Simulation summary

According to RPBE at r2SCAN's lattice, the Si–H complex (Si_{B}–H_{i}) in cubic BAs (charge 0, C3v symmetry, local vibrational mode: the 3rd highest of 4, mostly of atoms other than the defect's H, 2-fold degenerate, in a phonon gap) (remark: its lab check passed, but had no case like this) has a harmonic frequency calculated in the 64-atom host supercell with one k-point of 509 cm⁻¹.
According to r2SCAN ΔSCF on r2SCAN+rVV10 geometries, a C atom (bonded to 2 H, O and C) of intact adsorbed EtOH on bare (101) surface of anatase TiO2 (coverage 0.86 per nm²) has a C 1s core ionization energy (relative to the vacuum level of the surface with no adsorbate, calibrated using one experimental peak) of 292.16 eV.
According to RPBE on rescaled r2SCAN geometries, an interstitial C atom (C_{i}) in IrO2 (P42/mnm, tetragonal) (most stable site, C taken from diamond) (remark: not checked against measurements) has a heat of solution without zero-point correction of 3.57 eV.
According to GGA-PBEsol, the band of the Ge-Cl stretch of Cl bonded to Ge (one mode per cell) at the reacting site before the step Cl* + H* → HCl(g) (at two top atoms that face each other across a trough (Ge-Cl and Ge-H)) on otherwise H-terminated Si(110) (1.3 nm² cell) has a ⟨d⟩ of the stretching bonds of 2.207 Å.
At the transition-state theory on r2SCAN+rVV10 with rev-vdW-DF2's prefactor level, an individual In adatom on a bare (100)-oriented cubic TaN substrate with structural distortion (remark: this method missed its lab check on barriers; the slab's magnetism may be an artefact; a soft, vacancy-free slab, unlike the real crystal) shows an adatom hop rate per path along the easy diffusion direction at 25 °C of 1.8e+06 s⁻¹, an adatom hop rate per path along the easy diffusion direction at 100 °C of 2.6e+07 s⁻¹, an adatom hop rate per path along the easy diffusion direction at 250 °C of 5.7e+08 s⁻¹ and an adatom hop rate per path along the easy diffusion direction at 400 °C of 3.1e+09 s⁻¹.
At the r2SCAN+rVV10 level, a surface Ge atom (bonded to H and 2 Ge, and to O of the adsorbate; 1.5 Å below the adsorbate-free surface's top heavy atom) beside reacted N2O (split into N2 (with no bond to the surface) and O (on Ge)) on Ge(100)-(2×1) with every dimer capped by one OH and one H, the OH groups aligned on one side of the row (coverage 0.78 per nm²) (remark: other products may be lower) shows a d(Ge–H) of 1.54 Å, an interatomic distance between bonded Ge atoms of 2.45 Å and a bond length between surface Ge and adsorbate O of 1.79 Å.
According to r²SCAN, Pd on Mg's site in MgO (Fm-3m) (neutral, 2 unpaired electrons) has an on-site IFC of Pd (isotropic) of 17.3 eV/Å².
According to r2SCAN ΔSCF on r2SCAN+rVV10 geometries, a surface Ti atom (bonded to H and 8 Si, and to C and Al of the adsorbate; level with the adsorbate-free surface's top heavy atom) beside reacted AlHMe2 (split into C2H6Al (on Si and Ti) and H (on Si and Ti)) on pristine C54 TiSi2(001) (coverage 0.64 per nm²) (remark: its lab check passed, but had no case like this; the thin slab distorts; the surface is metastable, as it has a lower form; its calibration, in a metal, may not carry over; other products may be lower) has a Ti 2p3/2 binding energy (referenced to the Fermi level, calibrated to one measured line) of 453.95 eV.
At the dielectric-dependent r2SCAN hybrid on r2SCAN geometries level, In on Si's site at the Si core of the Lomer edge dislocation in SiC (F-43m) (Burgers vector 1/2⟨110⟩, line along ⟨110⟩, glide plane (001), core structure: 5/7 ring, one defect per 12.3 Å of line) (remark: the same calculation in r2SCAN missed its lab check in Si; the crystal between the cell's cores is strongly sheared) shows a defect–dislocation binding energy for q = -1, positive for attraction of 1.77 eV.
According to PBEsol ΔSCF on r2SCAN+rVV10 geometries, a Br atom (bonded to Si) of intact adsorbed SiBr4 on 0.25 ML O(fcc)/Ir(111)-(2×2) (coverage 0.98 per nm²) (remark: not checked against measurements; at best metastable, as a reacted form is lower) has a ΔBE(Br 3d5/2) vs. Br bonded to Si in SiBr4(g) (adsorbate-free surface work function Φ added) of -1.82 eV.
At the r2SCAN+rVV10 level, the ligand transfer F* + SiI4 → I* + SiFI3, which hands I to a top Li atom (originally bonded to 5 F) on LiF(100) (1.18 nm² cell) shows a ΔZPE of activation from the adsorbed state of 0.02 eV, a ZPE(TS) − ZPE(separated reactants) of 0.02 eV and a zero-point vibrational energy correction to the adsorption energy before reaction of 0 eV.
According to HSE06-D3(BJ)//r2SCAN+rVV10, the reaction In(acnac)2* + F* → In vacancy + InF(acnac)2(g) (acnac = 4-iminopent-2-en-2-olate) at a top In atom (originally bonded to 6 F) on (01-12) InF3 surface (1.17 nm² cell) (remark: not checked against measurements; a state may be metastable; crowded by its periodic images) has an energy cost of releasing the etch product from the surface into the gas phase of 4.21 eV.
At the r2SCAN+rVV10 level, one Ar atom in a-MgAl2O4 (remark: not checked against measurements; a learned potential made the glass; in some cells a lower path may be missing) shows an overall permeation barrier along the optimal minimum-energy path (MEP) through the glass, referenced to the isolated gas species (5-cell median) of 4.39 eV, a zero-point-corrected permeation barrier (maximum along the most favorable pathway through the glass, referenced to the isolated gas-phase species, median of 5 simulation cells) of 4.42 eV, a median migration energy Em of 5 model cells (deepest site to the peak of the lowest-barrier path across the glass) of 3.40 eV and a diffusion barrier including zero-point energy, from the lowest-energy site to the top of the easiest path through the glass (median over 5 cells) of 3.41 eV.
According to transition-state theory on r2SCAN+rVV10 with PBEsol's prefactor, a single Mn adatom at a B step (with a triangular microfacet) of Hf(0001) (remark: this method missed its lab check on barriers; functionals disagree on its spin; the slab's magnetism may be an artefact) has a per-path rate constant for interlayer hopping down the step at 25 °C of 2.4e-05 s⁻¹, a per-path rate constant for interlayer hopping down the step at 100 °C of 0.061 s⁻¹, a per-path rate constant for interlayer hopping down the step at 250 °C of 470 s⁻¹ and a per-path rate constant for interlayer hopping down the step at 400 °C of 66000 s⁻¹.
According to r²SCAN, fcc Al Σ3(112)[1-10] symmetrical tilt grain boundary with Zr solute (substituting on the most open Al site, one solute atom per 0.78 nm²) (remark: this method missed its lab check; may depend on the cell's size) has a solute segregation energy, referenced to a substitutional site in bulk Al (negative values favour segregation) of -0.29 eV.
At the r2SCAN molecular dynamics level, the O recoil in InGaZnO4 (layered, Ga/Zn-ordered structure, axes b < a < c, bonded to 3 In and 1 Zn, 182-atom cell at 0 K, kicked along [-0.74 1 -0.52], 51° from pointing at a bonded neighbour, on a line that passes 0.7 Å from the Ga atom 3.8 Å ahead) (remark: may be off, as a trajectory didn't conserve energy well) shows a max. PKA displacement (E_PKA = 17.2 eV) of 2.87 Å.